Formula; System; Functional; Remark; ¹⁷O quadrupolar coupling constant C_Q [MHz]
a-InGaZnO4 (cooling rate 270 K/ps); "O atom (bonded to 2 In and 2 Zn; 2.52 Å from the defect) at an O vacancy holding one H (charge +1; as H on metal; the missing O was bonded to 2 In, 1 Ga and 1 Zn; nearest metals Ga at 1.8 Å, Zn at 2.2 Å, In at 2.6 Å, In at 2.8 Å and Ga at 3.3 Å)"; LAK on r²SCAN geometries; "such values missed their lab check; a learned potential made the glass"; 4.91